{"compound": "amorphous HfO2 with 6.7 OH per nm²", "system": "reaction Zr(NMe2)4 → ZrC8H24N4(H)* (in which the surface's O-H bond parts, with what it took from the surface in brackets; Zr(NMe2)4 = tetrakis(dimethylamido)zirconium), 1.19 nm² cell, gas at 10 Pa", "method": "transition-state theory on ωB97M-V//r2SCAN+rVV10", "remark": "r2SCAN+rVV10 missed its lab check on sticking probabilities; from a constrained structure, not a true saddle; one patch of a glass that a learned potential made; with estimated vibrations", "log10 of the back-reaction rate constant in s⁻¹ at 250 °C": 6.8, "base-10 logarithm of the per-site forward rate in s⁻¹ at 250 °C, assuming no reverse reaction": 4.1}
{"compound": "amorphous SiO2 with 4.1 OH per nm²", "system": "reaction O-H* + GeCl4 → O-GeCl3* + HCl, 1.45 nm² cell, gas at 10 Pa", "method": "transition-state theory on optB88-vdW//r2SCAN+rVV10", "remark": "r2SCAN+rVV10 missed its lab check on sticking probabilities; a higher saddle may lie on the way; one patch of a glass that a learned potential made; the slab has a lower form", "log10 of the back-reaction rate constant in s⁻¹ at 250 °C": 5.7, "log10 of the reaction probability per surface collision at 250 °C": -7.8}
{"compound": "amorphous Si3N4 film surface with NH2 and NH site densities of 4.3 and 4.3 nm⁻², respectively", "system": "reaction N-H* + HfCpCl3 → N-Hf(C5H5)Cl2* + HCl (HfCpCl3 = trichloro(cyclopentadienyl)hafnium), at a gas pressure of 10 Pa, in a 1.16 nm² simulation cell", "method": "transition-state theory on optB88-vdW//r2SCAN+rVV10", "remark": "r2SCAN+rVV10 missed its lab check on sticking probabilities; its edge-sharing tetrahedra may be unusually reactive; one patch of a glass that a learned potential made; the adsorbed by-product has given its proton to another atom; the slab has a lower form", "log10 of the back-reaction rate constant in s⁻¹ at 250 °C": 11.1}
{"compound": "bare W(110) surface", "system": "reaction MoCl5 → MoCl4* + Cl* at a full inhibitor layer of 2,2,6,6-tetramethyl-3,5-heptanedione (enol) (bound by Hthd → C11H19O2* + ½ H2; 1.3 per nm²), less one molecule per cell,, at a gas pressure of 10 Pa, in a 1.48 nm² simulation cell", "method": "transition-state theory on r2SCAN+rVV10", "remark": "not checked against measurements; an unconfirmed saddle; other bonds change too; with estimated vibrations", "log10 of the back-reaction rate constant in s⁻¹ at 400 °C": 6.2}
{"compound": "bare Ru(0001) surface", "system": "reaction AlEt3 → AlEt2* + Et* (AlEt3 = triethylaluminium) at a full inhibitor layer of (dimethylamino)trimethylsilane (bound by SiMe3(NMe2) → SiC5H14N* + ½ H2; 1.9 per nm²), less one molecule per cell,, at a gas pressure of 10 Pa, in a 1.57 nm² simulation cell", "method": "transition-state theory on optB88-vdW//r2SCAN+rVV10", "remark": "not checked against measurements; other bonds change too; with estimated vibrations", "log10 of the back-reaction rate constant in s⁻¹ at 250 °C": 10.0}
{"compound": "bare Cu(111) surface", "system": "reaction HfCp(NMe2)3 → C11H22HfN3* + H* (by C-H scission; HfCp(NMe2)3 = (cyclopentadienyl)tris(dimethylamido)hafnium) at a full inhibitor layer of pyrrole (bound by pyrrole → C4H4N* + ½ H2; 4.0 per nm²), at a gas pressure of 10 Pa, in a 1.48 nm² simulation cell", "method": "transition-state theory on rev-vdW-DF2//r2SCAN+rVV10", "remark": "not checked against measurements; a product has no bond to the surface, and might desorb; an unconfirmed saddle; the inhibitors move aside, over an unknown barrier; with estimated vibrations", "log10 of the back-reaction rate constant in s⁻¹ at 250 °C": 7.0}
{"compound": "TiN(100) (clean surface)", "system": "reaction TiCl4 → TiCl3* + Cl* at a full inhibitor layer of butanethiol (bound by BuSH → C4H9S* + ½ H2; 5.6 per nm²), at a gas pressure of 10 Pa, in a 1.78 nm² simulation cell", "method": "transition-state theory on optB88-vdW//r2SCAN+rVV10", "remark": "not checked against measurements; from a constrained structure, not a true saddle; other bonds change too; the inhibitors move aside, over an unknown barrier; the reference layer relaxed to a lower form; the top may be a constrained point on the way into the layer; with estimated vibrations", "log10 of the back-reaction rate constant in s⁻¹ at 250 °C": 0.3}
{"compound": "bare Mo(110) surface", "system": "reaction SiH3(NiPr2) → SiH2(NiPr2)* + H* (SiH3(NiPr2) = (diisopropylamino)silane) at a full inhibitor layer of aniline (bound by aniline → C6H6N* + ½ H2; 2.6 per nm²), less one molecule per cell,, at a gas pressure of 10 Pa, in a 1.54 nm² simulation cell", "method": "transition-state theory on rev-vdW-DF2//r2SCAN+rVV10", "remark": "not checked against measurements; from a constrained structure, not a true saddle; other bonds change too; the true top may be higher; with estimated vibrations", "log10 of the back-reaction rate constant in s⁻¹ at 250 °C": 4.6}